Calculated properties

[HSE06 ΔSCF on r2SCAN+rVV10 geometries] hydroxylated m-HfO2(-111) surface with terminal OH, bridging OH and H2O coverages of 2.3, 2.3 and 2.3 nm⁻², C atom (bonded to H and 2 C, and to Hf of the surface) of intact adsorbed hexafluoroacetylacetone (enol), coverage 0.76 × 10¹⁴ cm⁻² (remark: its lab check passed, but had no case like this; at best metastable, as a reacted form is lower; a bond of the surface opens): C 1s binding energy (referenced to the vacuum level of the adsorbate-free surface, calibrated to one measured line) = 289.12 eV
[PBEsol ΔSCF on r2SCAN+rVV10 geometries] bare TiN(100), C atom (in C4H12NSi; bonded to 2 H, N and C; one of 2 alike) of the adsorbed product of the step SiH2(NEt2)2 → SiH2(NEt2)* + NEt2*, coverage 0.86 per nm² (remark: its lab check passed, but had no case like this; the program warned about the relaxation's electronic state; the product may have lower forms; the hole is probably overscreened in this small cell): BE(C 1s) relative to the Fermi edge with single-line experimental calibration = 286.93 eV